According to r2SCAN, KBa₄O₄ (space group I4/m) (spin-paired calculation) has a density of 4.87 g/cm3, an atomisation energy per atom of 4.60 eV per atom and a N(E_F) of 0.274 per eV per atom.

According to r²SCAN+rVV10, the Cs₂ZnSnS₄ (013) surface (space group Fddd) has an E_surf of 0.25 J/m2.

According to r2SCAN, Pm₄O₅Se (space group P3̄m1) (remark: 4f moments left out) has a magnetization M of 0.00 μ_B/atom.

According to r2SCAN, Hf₂NiSi₄SbTe (space group Cmmm) has a bulk elastic modulus of 104 GPa.

At the r2SCAN level, Ru2PtGa4 (space group I4/mmm) shows a shear modulus of 64 GPa and a Young's modulus of elasticity of 172 GPa.

At the HSE06 level, CuAlTe₂ (space group I4̄2d) shows a calculated E_g^dir of 2.22 eV, a density of 5.19 g/cm3 and a formation energy with respect to competing phases of -71 meV atom⁻¹. In experiments on it, the band gap is 2.06 eV and the density is 5.5 g/cm³ (chalcopyrite).

At the r2SCAN level, MoO3 (space group Pc) shows a magnetization M of 0.00 μ_B/atom.

According to r2SCAN, CeTi₄C₂O₄ (space group P2/m) has a density of 5.36 g/cm3, an atomisation energy per atom of 6.90 eV per atom and a N(E_F) of 0.43 per eV per atom.

According to r2SCAN, stishovite (SiO₂) (space group P4₂/mnm) has a hydrogenic acceptor binding energy of 261.45 meV, an effective Bohr radius of a hydrogenic acceptor of 2.8 angstrom, a shallow-donor binding energy in the hydrogenic effective-mass approximation of 72.22 meV, a donor Bohr radius of 9.4 angstrom and a static permittivity ε_s in the screened Coulomb potential of a point charge of 10.5.

At the r2SCAN level, the Fe₃AlSi₂ (110) surface (space group P4/mmm) (spin-paired calculation) shows an E_surf of 2.45 J/m2.

At the r²SCANh level, Ag₂₃InBAs₇S₃₂ (space group P1) shows a density of 4.84 g/cm3 and a formation energy with respect to competing phases of 19 meV atom⁻¹.

According to r2SCAN, KGeNbO₅ (space group P1̄) has a volume per atom of 13.6 Å^3/atom.

According to r²SCAN+rVV10, CsPrF4 (space group R-3m) (remark: 4f moments left out) has a magnetization M of 0.00 μ_B/atom.

According to r²SCAN+U, Co6O12H5 (space group P-1) has a volume per atom of 8.0 Å^3/atom.

According to r2SCAN, the Ba₄Zn₄Ge₁₉ (011̄1) surface (space group R3c) (remark: perhaps lowered by a distortion) has an E_surf of 0.81 J/m2.

At the r2SCAN level, ScHfCuAl₃ (space group P3̄m1) shows a largest local moment of 0.32 μB, a saturation magnetic polarisation J_s of 0.00 T, an unsigned degree of spin polarisation at E_F of 0.00 % and an E(lowest non-FM order) − E(FM) of -16 meV per magnetic atom.

According to r2SCAN, Sr₂FeTiO₆ (space group Fm3̄m) (remark: the magnetic order is undecided) has a largest local moment of 3.25 μB, a saturation magnetic polarisation J_s of 0.00 T and an unsigned degree of spin polarisation at E_F of 0.00 %.

According to r2SCAN, Hf6TiN8 (space group P-1) has a magnetization M of 0.00 μ_B/atom.

According to r²SCAN+rVV10, Ba₃OTe₂ (space group Pnma) has a density of 5.18 g/cm3, a formation energy with respect to competing phases of 42 meV atom⁻¹ and an atomisation energy per atom of 4.76 eV per atom.

According to r²SCAN+rVV10, BaLa11 (space group P-3m1) (remark: the magnetic order is undecided) has a largest local moment of 0.21 μB, a saturation magnetic polarisation J_s of 0.01 T, an unsigned degree of spin polarisation at E_F of 8 % and an E(lowest non-FM order) − E(FM) of 3 meV per magnetic atom.

According to r2SCAN, the (011) surface of CuP15 (space group P21/c) has an E_surf of 0.09 J/m2.

At the LDA level, the LaPd₃S₄ (111) surface (space group Pm3̄n) shows an E_surf of 1.05 J/m2.

At the HSE06 level, α-CrPO₄ shows a calculated E_g^dir of 4.49 eV.

According to r²SCAN+rVV10, NaYGeS₃ (space group P2₁/m) has a volume per atom of 22.5 Å^3/atom.

According to r2SCAN, a neutral N vacancy in InNbBO3N (space group P3) (N-rich) has an E_f of 8.38 eV.

According to r²SCAN+U, the (11-1) surface of Mg4InV3P16O48 (space group P-1) (remark: perhaps lowered by a distortion) has an E_surf of 1.07 J/m2.

At the r2SCAN level, Ca₃MgTe₄ (space group Cmmm) shows a volume per atom of 31.0 Å^3/atom.

According to HSE06, CaMgO₂ (space group Pnma) has a calculated E_g^dir of 4.98 eV.

At the r2SCAN level, Pd₁₇Tl₇ (space group P4/mmm) shows a volume per atom of 16.9 Å^3/atom.

At the r2SCAN level, neutral V_{Se} in LiSr₂AlAs₂Se (space group P2/m) (μ_Se at the Se-rich limit) shows an E_f of 5.07 eV.

At the HSEsol level, Mg₃Cd₄Zn₈SnSe₁₆ (space group Pm) shows a volume per atom of 24.9 Å^3/atom.

According to HSE06, AcMgFe₇Sc₁₅S₃₂ (space group R3m) has a calculated E_gap of 1.98 eV.